Simulation summary

crystal	space group	functional	result
SnC	Fm-3m	r²SCAN+rVV10	Drude plasma frequency for E ∥ a 6.53 eV; Drude plasma frequency for E ∥ b 6.53 eV; unscreened plasma frequency along c 6.53 eV; largest principal value of the plasma frequency tensor 6.53 eV
trigonal Pb2TlSe3	P-3m1, trigonal	r²SCAN+rVV10	Drude plasma frequency for E ∥ a 3.58 eV; Drude plasma frequency for E ∥ b 3.58 eV; unscreened plasma frequency along c 3.70 eV; largest principal value of the plasma frequency tensor 3.70 eV
MnP-type zirconium monotelluride	-	r²SCAN+rVV10	Drude plasma frequency for E ∥ a 1.99 eV; Drude plasma frequency for E ∥ b 2.25 eV; unscreened plasma frequency along c 1.69 eV; largest principal value of the plasma frequency tensor 2.25 eV
SnTaS2	P63/mmc	r²SCAN+rVV10	Drude plasma frequency for E ∥ a 4.99 eV; Drude plasma frequency for E ∥ b 4.99 eV; unscreened plasma frequency along c 2.51 eV; largest principal value of the plasma frequency tensor 4.99 eV
orthorhombic AgLi3Ge	Cmcm, orthorhombic	r²SCAN+rVV10	Drude plasma frequency for E ∥ a 5.92 eV; Drude plasma frequency for E ∥ b 3.57 eV; unscreened plasma frequency along c 4.74 eV; largest principal value of the plasma frequency tensor 5.92 eV
cubic In4Cu	Im-3m, cubic	r²SCAN+rVV10	Drude plasma frequency for E ∥ a 8.19 eV; Drude plasma frequency for E ∥ b 8.19 eV; unscreened plasma frequency along c 8.19 eV; largest principal value of the plasma frequency tensor 8.19 eV
rock-salt yttrium monosulfide	Fm-3m, cubic	r²SCAN+rVV10	Drude plasma frequency for E ∥ a 6.99 eV; Drude plasma frequency for E ∥ b 6.99 eV; unscreened plasma frequency along c 6.99 eV; largest principal value of the plasma frequency tensor 6.99 eV
C15 Cu2Mg	-	r²SCAN+rVV10	Drude plasma frequency for E ∥ a 7.86 eV; Drude plasma frequency for E ∥ b 7.86 eV; unscreened plasma frequency along c 7.86 eV; largest principal value of the plasma frequency tensor 7.86 eV
Mg6GaGe2	Immm	r²SCAN+rVV10	Drude plasma frequency for E ∥ a 3.59 eV; Drude plasma frequency for E ∥ b 3.14 eV; unscreened plasma frequency along c 3.20 eV; largest principal value of the plasma frequency tensor 3.59 eV
tetragonal Ir2Hf	I41/amd, tetragonal	r²SCAN+rVV10	Drude plasma frequency for E ∥ a 5.54 eV; Drude plasma frequency for E ∥ b 5.54 eV; unscreened plasma frequency along c 2.85 eV; largest principal value of the plasma frequency tensor 5.54 eV
tetragonal Os2Hf	I41/amd, tetragonal	r²SCAN+rVV10	Drude plasma frequency for E ∥ a 6.02 eV; Drude plasma frequency for E ∥ b 6.02 eV; unscreened plasma frequency along c 3.63 eV; largest principal value of the plasma frequency tensor 6.02 eV
orthorhombic barium monosilicide (BaSi)	Cmcm, orthorhombic	r²SCAN+rVV10	Drude plasma frequency for E ∥ a 1.32 eV; Drude plasma frequency for E ∥ b 1.15 eV; unscreened plasma frequency along c 2.53 eV; largest principal value of the plasma frequency tensor 2.53 eV
alpha-Al2BaGe2	-	r²SCAN+rVV10	Drude plasma frequency for E ∥ a 0.77 eV; Drude plasma frequency for E ∥ b 1.18 eV; unscreened plasma frequency along c 0.50 eV; largest principal value of the plasma frequency tensor 1.18 eV
Cs2HgInBr6	Fm-3m	r²SCAN+rVV10	Drude plasma frequency for E ∥ a 2.63 eV; Drude plasma frequency for E ∥ b 2.63 eV; unscreened plasma frequency along c 2.63 eV; largest principal value of the plasma frequency tensor 2.63 eV
TlIn4	I4/m	r²SCAN+rVV10	Drude plasma frequency for E ∥ a 8.87 eV; Drude plasma frequency for E ∥ b 8.87 eV; unscreened plasma frequency along c 8.80 eV; largest principal value of the plasma frequency tensor 8.87 eV
C14 Al2Hf	P63/mmc, hexagonal	r²SCAN+rVV10	Drude plasma frequency for E ∥ a 2.12 eV; Drude plasma frequency for E ∥ b 2.12 eV; unscreened plasma frequency along c 2.46 eV; largest principal value of the plasma frequency tensor 2.46 eV
trigonal platinum ditelluride (PtTe2)	P-3m1, trigonal	r²SCAN+rVV10	Drude plasma frequency for E ∥ a 4.14 eV; Drude plasma frequency for E ∥ b 4.14 eV; unscreened plasma frequency along c 3.94 eV; largest principal value of the plasma frequency tensor 4.14 eV
rhombohedral Zr4GaSe8	R-3m, rhombohedral	r²SCAN+rVV10	Drude plasma frequency for E ∥ a 2.51 eV; Drude plasma frequency for E ∥ b 2.51 eV; unscreened plasma frequency along c 0.84 eV; largest principal value of the plasma frequency tensor 2.51 eV
cubic Tl2Au3Te2	I213, cubic	r²SCAN+rVV10	Drude plasma frequency for E ∥ a 3.22 eV; Drude plasma frequency for E ∥ b 3.22 eV; unscreened plasma frequency along c 3.22 eV; largest principal value of the plasma frequency tensor 3.22 eV
monoclinic CuRhZr2	P21/m, monoclinic	r²SCAN+rVV10	Drude plasma frequency for E ∥ a 3.13 eV; Drude plasma frequency for E ∥ b 2.83 eV; unscreened plasma frequency along c 2.99 eV; largest principal value of the plasma frequency tensor 3.14 eV
tetragonal In4K	I4/mmm, tetragonal	r²SCAN+rVV10	Drude plasma frequency for E ∥ a 5.34 eV; Drude plasma frequency for E ∥ b 5.34 eV; unscreened plasma frequency along c 2.69 eV; largest principal value of the plasma frequency tensor 5.34 eV
tetragonal Nb4Sr3Li2O13	I4/mmm, tetragonal	r²SCAN	Drude plasma frequency for E ∥ a 3.61 eV; Drude plasma frequency for E ∥ b 3.61 eV; unscreened plasma frequency along c 0.09 eV
monoclinic Bi2Mg	C2/m, monoclinic	r²SCAN+rVV10	Drude plasma frequency for E ∥ a 4.93 eV; Drude plasma frequency for E ∥ b 8.00 eV; unscreened plasma frequency along c 3.58 eV; largest principal value of the plasma frequency tensor 8.00 eV
beta-molybdenum ditelluride	-	r²SCAN+rVV10	Drude plasma frequency for E ∥ a 1.08 eV; Drude plasma frequency for E ∥ b 1.18 eV; unscreened plasma frequency along c 0.79 eV; largest principal value of the plasma frequency tensor 1.18 eV